Crystal & Symmetry & Method & Result \\
\hline
RbNa2Au3Bi2 & R-3m & r2SCAN+rVV10 & shear elastic modulus 15 GPa; Young's modulus E 38 GPa \\
Sc6Rh2In & Immm & r²SCAN & total magnetic moment per atom 0.04 μ_B/atom \\
Hf2TiN & Immm & PBEsol & formation energy -1.01 eV atom⁻¹ \\
K3Mg2Cl7 & I4/mmm & r2SCAN+rVV10 & formation energy -2.28 eV atom⁻¹ \\